Task: estimate the HSE06 on r2SCAN geometries result for an O atom (bonded to 1 Ga and 2 Zn at 1.90 to 1.91 Å) in amorphous Ga-Zn oxide (Ga:Zn = 2:1) (defect-free, quenched sample 6) (remark: such values missed their lab check; a learned potential made the glass).
Answer: ¹⁷O QCC (C_Q) 5.77 MHz

Q: What does HSE06 on r2SCAN geometries give for an O atom (bonded to 1 In and 3 Zn; 3.18 Å from the defect) at an O vacancy with one H 2.5 Å away (charge -1; as H on metal; the missing O was bonded to 3 In; the metals nearest to the vacant site are In at 1.9 Å, In at 2.2 Å, In at 2.4 Å, In at 2.5 Å and Ga at 3.6 Å) in amorphous multicomponent oxide with In, Ga and Zn cations in a mole ratio of 5:1:6 (remark: such values missed their lab check; a learned potential made the glass; it may ionize in a larger cell; metals trap two of the electrons, and in HSE06 such forms are almost never as stable as charge +1; includes a lasting rearrangement of the glass)?
A: The ¹⁷O QCC (C_Q) is -1.19 MHz.

Q: What does r2SCAN give for an O atom (bonded to 3 Ga at 1.82 to 1.99 Å) (the lower in coupling of 2 such) in non-crystalline Ga2O3 (non-defective cell, melt-quench realization 8) (remark: such values missed their lab check; a learned potential made the glass)?
A: The ¹⁷O QCC (C_Q) is 5.09 MHz and the quadrupole asymmetry parameter η is 0.17.

Q: What does HSE06 on r2SCAN geometries give for an O atom (bonded to 2 In and 2 Ga; 3.27 Å from the defect) at an O vacancy (charge +2; the missing O was bonded to 3 Ga; nearest metals Ga at 2.0 Å, Ga at 2.1 Å, Ga at 2.2 Å, In at 3.2 Å and Ga at 3.7 Å) in non-crystalline In-Ga oxide of metal composition In:Ga = 1:2 (remark: such values missed their lab check; a learned potential made the glass; includes a lasting rearrangement of the glass)?
A: The ¹⁷O QCC (C_Q) is -3.37 MHz.

Task: estimate the HSE06 on r2SCAN geometries result for an O atom (bonded to 1 In and 2 Ga at 1.86 to 2.20 Å) in non-crystalline In-Ga oxide of metal composition In:Ga = 1:1 (non-defective cell, melt-quench realization 6) (remark: such values missed their lab check; a learned potential made the glass).
Answer: ¹⁷O QCC (C_Q) 4.65 MHz

Task: estimate the r2SCAN result for an O atom (bonded to 2 Ga and 1 Zn; 3.29 Å from the defect) at an O vacancy with one H 2.4 Å away (charge -1; as H on metal; the missing O was bonded to 2 Ga and 1 Zn; the metals nearest to the vacant site are Ga at 1.5 Å, Zn at 1.7 Å, Ga at 2.1 Å, Ga at 2.6 Å and Ga at 2.9 Å) in amorphous Ga-Zn oxide (Ga:Zn = 5:1) (remark: such values missed their lab check; a learned potential made the glass; metals trap two of the electrons).
Answer: ¹⁷O QCC (C_Q) 5.63 MHz and quadrupole asymmetry parameter η 0.22

Q: What does LAK on r2SCAN geometries give for an O atom (neighbours Ga at 1.79 Å (which has 4 O), Ga at 1.88 Å (5 O), Ga at 2.21 Å (5 O); 3.57 Å from the defect) at an O vacancy (charge +2; the missing O was bonded to 1 In, 2 Ga and 1 Zn; nearest metals In at 2.4 Å, Ga at 2.5 Å, Zn at 2.7 Å, Ga at 2.8 Å and Zn at 3.2 Å) in amorphous multicomponent oxide with In, Ga and Zn cations in a mole ratio of 1:4:1 (remark: such values missed their lab check; a learned potential made the glass; includes a lasting rearrangement of the glass)?
A: The ¹⁷O QCC (C_Q) is -3.32 MHz and the quadrupole asymmetry parameter η is 0.82.

Task: estimate the LAK on r2SCAN geometries result for an O atom (neighbours In at 2.06 Å (which has 6 O), In at 2.18 Å (6 O), In at 2.24 Å (6 O), In at 2.48 Å (5 O); 2.58 Å from the defect) at an O vacancy holding one H (charge +1; as H on metal; the missing O was bonded to 2 In and 1 Ga; nearest metals Ga at 1.9 Å, In at 2.1 Å, In at 2.7 Å, In at 3.3 Å and In at 3.5 Å) in non-crystalline In-Ga oxide of metal composition In:Ga = 2:1 (remark: such values missed their lab check; a learned potential made the glass).
Answer: ¹⁷O QCC (C_Q) -3.03 MHz and quadrupole asymmetry parameter η 0.47

Q: What does HSE06 on r2SCAN geometries give for an O atom (bonded to 4 In at 2.20 to 2.31 Å) in non-crystalline In2O3 (non-defective cell, melt-quench realization 6) (remark: such values missed their lab check; a learned potential made the glass)?
A: The ¹⁷O QCC (C_Q) is 1.99 MHz.

Task: estimate the HSE06 on r2SCAN geometries result for an O atom (bonded to 3 Ga at 1.86 to 1.93 Å) in amorphous In-Ga oxide (In:Ga = 1:5) (defect-free, quenched sample 6) (remark: such values missed their lab check; a learned potential made the glass).
Answer: ¹⁷O QCC (C_Q) 5.82 MHz

Q: What does HSE06 on r2SCAN geometries give for an O atom (bonded to 2 In and 2 Zn at 1.92 to 2.21 Å) in non-crystalline In-Zn oxide of metal composition In:Zn = 2:1 (non-defective cell, melt-quench realization 3) (remark: such values missed their lab check; a learned potential made the glass)?
A: The ¹⁷O QCC (C_Q) is -1.68 MHz.

Q: What does r2SCAN give for an O atom (bonded to 1 In, 1 Ga and 1 Zn; 2.64 Å from the defect) at an O vacancy holding two H (charge 0; as two H on metals; the missing O was bonded to 2 Ga and 1 Zn; nearest metals Ga at 1.7 Å, Zn at 2.6 Å, Ga at 2.6 Å, Ga at 3.1 Å and Ga at 3.1 Å) in amorphous In-Ga-Zn oxide (In:Ga:Zn = 1:2:1) (remark: such values missed their lab check; a learned potential made the glass; includes a lasting rearrangement of the glass)?
A: The ¹⁷O QCC (C_Q) is 5.39 MHz and the quadrupole asymmetry parameter η is 0.33.

Task: estimate the r2SCAN result for an O atom (bonded to 2 Ga and 1 Zn; to 2 Ga without the defect; 2.87 Å from the defect) at an O vacancy with one H 4.8 Å away (charge -1; as H on metal; the missing O was bonded to 1 In and 2 Zn; the metals nearest to the vacant site are In at 1.4 Å, Zn at 2.0 Å, Zn at 2.5 Å, Zn at 3.1 Å and Zn at 3.3 Å) in amorphous multicomponent oxide with In, Ga and Zn cations in a mole ratio of 1:1:2 (remark: such values missed their lab check; a learned potential made the glass; metals trap two of the electrons, and in HSE06 such forms are almost never as stable as charge +1).
Answer: ¹⁷O QCC (C_Q) 5.05 MHz and quadrupole asymmetry parameter η 0.63

Q: What does HSE06 on r2SCAN geometries give for an O atom (bonded to 3 Ga; 2.36 Å from the defect) at interstitial H (charge -1; as H on metal; nearest metals Ga at 1.7 Å, In at 1.9 Å, Ga at 2.8 Å, Ga at 3.0 Å and Ga at 3.0 Å) in amorphous In-Ga-Zn oxide (In:Ga:Zn = 2:3:1) (remark: such values missed their lab check; a learned potential made the glass; usually not the lowest form at this charge)?
A: The ¹⁷O QCC (C_Q) is 5.47 MHz.

Task: estimate the r2SCAN result for an O atom (bonded to 1 In and 2 Zn; 3.57 Å from the defect) at an O vacancy holding one H (charge -1; as H on metal; the missing O was bonded to 2 In and 2 Zn; nearest metals Zn at 1.5 Å, In at 1.7 Å, Zn at 2.1 Å, In at 2.5 Å and In at 3.5 Å) in amorphous multicomponent oxide with In, Ga and Zn cations in a mole ratio of 2:1:3 (remark: such values missed their lab check; a learned potential made the glass; it may ionize in a larger cell; metals trap two of the electrons, and in HSE06 such forms are almost never as stable as charge +1).
Answer: ¹⁷O QCC (C_Q) 3.18 MHz and quadrupole asymmetry parameter η 0.60

Task: estimate the HSE06 on r2SCAN geometries result for an O atom (bonded to 2 In and 2 Zn; 2.08 Å from the defect) at an O vacancy holding two H (charge +2; as one H on metal and a hydroxyl; the missing O was bonded to 1 In and 3 Zn; nearest metals Zn at 1.7 Å, In at 1.9 Å, Zn at 2.2 Å, Zn at 2.7 Å and In at 3.3 Å) in amorphous In-Zn oxide (In:Zn = 1:2) (remark: such values missed their lab check; a learned potential made the glass).
Answer: ¹⁷O QCC (C_Q) 1.44 MHz

Q: What does r2SCAN give for an O atom (bonded to 2 In, 1 Ga and 1 Zn at 1.98 to 2.25 Å) in amorphous multicomponent oxide with In, Ga and Zn cations in a mole ratio of 4:1:1 (non-defective cell, melt-quench realization 5) (remark: such values missed their lab check; a learned potential made the glass; the sign means little, as η is near 1)?
A: The ¹⁷O QCC (C_Q) is -2.46 MHz and the quadrupole asymmetry parameter η is 0.92.

Q: What does HSE06 on r2SCAN geometries give for an O atom (bonded to 2 Ga and 1 Zn; 3.53 Å from the defect) at interstitial H (charge +1; as a hydroxyl; nearest metals Ga at 2.4 Å, Zn at 2.6 Å, Ga at 3.2 Å, Zn at 3.4 Å and Zn at 3.6 Å) in non-crystalline Ga-Zn oxide of metal composition Ga:Zn = 1:1 (remark: such values missed their lab check; a learned potential made the glass; includes a lasting rearrangement of the glass)?
A: The ¹⁷O QCC (C_Q) is 4.30 MHz.

Q: What does r2SCAN give for an O atom (bonded to 4 Zn; 3.81 Å from the defect) at interstitial H (charge +1; as a hydroxyl; nearest metals Ga at 2.5 Å, Zn at 2.5 Å, Zn at 2.8 Å, Ga at 3.0 Å and Zn at 3.3 Å) in non-crystalline Ga-Zn oxide of metal composition Ga:Zn = 1:2 (remark: such values missed their lab check; a learned potential made the glass; includes a lasting rearrangement of the glass; the sign means little, as η is near 1)?
A: The ¹⁷O QCC (C_Q) is 2.01 MHz and the quadrupole asymmetry parameter η is 0.95.

Task: estimate the HSE06 on r2SCAN geometries result for an O atom (bonded to 2 Ga and 1 Zn; 1.82 Å from the defect) at interstitial H (charge +1; as a hydroxyl; nearest metals Ga at 2.4 Å, Zn at 2.6 Å, Ga at 2.7 Å, Ga at 2.9 Å and Zn at 3.0 Å) in amorphous multicomponent oxide with In, Ga and Zn cations in a mole ratio of 1:3:2 (remark: such values missed their lab check; a learned potential made the glass).
Answer: ¹⁷O QCC (C_Q) 4.38 MHz

Task: estimate the r2SCAN result for an O atom (bonded to 1 In and 3 Zn at 1.89 to 2.21 Å) in amorphous InGaZnO4 generated with a cooling rate of 3 K/ps (non-defective cell, melt-quench realization 6) (remark: such values missed their lab check; a learned potential made the glass).
Answer: ¹⁷O QCC (C_Q) -1.66 MHz and quadrupole asymmetry parameter η 0.46

Q: What does r2SCAN give for an O atom (bonded to 4 In; 3.75 Å from the defect) at an O vacancy (charge +2; the missing O was bonded to 1 In and 3 Zn; nearest metals Zn at 1.9 Å, Zn at 2.4 Å, Zn at 2.4 Å, In at 2.6 Å and Zn at 3.1 Å) in amorphous multicomponent oxide with In, Ga and Zn cations in a mole ratio of 2:1:2 (remark: such values missed their lab check; a learned potential made the glass)?
A: The ¹⁷O QCC (C_Q) is 4.03 MHz and the quadrupole asymmetry parameter η is 0.41.

Task: estimate the r2SCAN result for an O atom (bonded to 4 In; 3.90 Å from the defect) at an O vacancy (charge 0; the missing O was bonded to 4 In; nearest metals In at 1.5 Å, In at 2.2 Å, In at 2.2 Å, In at 2.5 Å and In at 3.7 Å) in non-crystalline In-Ga oxide of metal composition In:Ga = 3:1 (remark: such values missed their lab check; a learned potential made the glass).
Answer: ¹⁷O QCC (C_Q) 1.87 MHz and quadrupole asymmetry parameter η 0.85

Task: estimate the HSE06 on r2SCAN geometries result for an O atom (bonded to 3 In at 2.06 to 2.14 Å) in amorphous In-Ga-Zn oxide (In:Ga:Zn = 3:2:1) (defect-free, quenched sample 5) (remark: such values missed their lab check; a learned potential made the glass; the sign means little, as η is near 1).
Answer: ¹⁷O QCC (C_Q) -3.94 MHz

Task: estimate the r2SCAN result for an O atom (bonded to 1 In and 2 Zn; 2.98 Å from the defect) at interstitial H (charge -1; as H on metal; nearest metals Zn at 1.7 Å, Zn at 1.7 Å, Zn at 3.1 Å, Zn at 3.1 Å and Zn at 3.3 Å) in amorphous multicomponent oxide with In, Ga and Zn cations in a mole ratio of 1:3:6 (remark: such values missed their lab check; a learned potential made the glass; usually not the lowest form at this charge).
Answer: ¹⁷O QCC (C_Q) 4.31 MHz and quadrupole asymmetry parameter η 0.45

Q: What does HSE06 on r2SCAN geometries give for an O atom (bonded to 3 In and 1 Ga; 2.81 Å from the defect) at an O vacancy holding one H (charge +1; as H on metal; the missing O was bonded to 4 In; nearest metals In at 2.1 Å, In at 2.2 Å, In at 2.6 Å, In at 2.6 Å and In at 3.7 Å) in amorphous In-Ga-Zn oxide (In:Ga:Zn = 3:1:1) (remark: such values missed their lab check; a learned potential made the glass)?
A: The ¹⁷O QCC (C_Q) is -2.99 MHz.

Q: What does HSE06 on r2SCAN geometries give for an O atom (bonded to 2 Ga and 2 Zn; to 2 Ga and 1 Zn without the defect; 3.21 Å from the defect) at an O vacancy with one H 2.8 Å away (charge -1; as H on metal; the missing O was bonded to 2 In, 1 Ga and 1 Zn; the metals nearest to the vacant site are In at 1.5 Å, In at 2.1 Å, Zn at 2.2 Å, Ga at 2.2 Å and Ga at 3.4 Å) in amorphous In-Ga-Zn oxide (In:Ga:Zn = 3:1:2) (remark: such values missed their lab check; a learned potential made the glass; metals trap two of the electrons, and in HSE06 such forms are almost never as stable as charge +1)?
A: The ¹⁷O QCC (C_Q) is 2.42 MHz.

Q: What does HSE06 on r2SCAN geometries give for an O atom (bonded to 1 In and 2 Zn at 1.92 to 2.07 Å) in amorphous multicomponent oxide with In, Ga and Zn cations in a mole ratio of 1:1:4 (non-defective cell, melt-quench realization 6) (remark: such values missed their lab check; a learned potential made the glass; the sign means little, as η is near 1)?
A: The ¹⁷O QCC (C_Q) is -3.07 MHz.

Q: What does HSE06 on r2SCAN geometries give for an O atom (bonded to 3 In and 1 Zn; 3.07 Å from the defect) at an O vacancy holding two H (charge 0; as two H on metals; the missing O was bonded to 3 In; nearest metals In at 1.8 Å, In at 2.2 Å, In at 2.3 Å, In at 3.1 Å and In at 3.3 Å) in amorphous In-Zn oxide (In:Zn = 5:1) (remark: such values missed their lab check; a learned potential made the glass; includes a lasting rearrangement of the glass; the sign means little, as η is near 1)?
A: The ¹⁷O QCC (C_Q) is -3.04 MHz.

Task: estimate the LAK on r2SCAN geometries result for an O atom (bonded to 4 Zn; 2.97 Å from the defect) at an O vacancy (charge 0; the missing O was bonded to 4 Zn; nearest metals Zn at 1.7 Å, Zn at 1.7 Å, Zn at 1.8 Å, Zn at 2.4 Å and Zn at 3.2 Å) in non-crystalline In-Zn oxide of metal composition In:Zn = 1:5 (remark: such values missed their lab check; a learned potential made the glass).
Answer: ¹⁷O QCC (C_Q) -1.36 MHz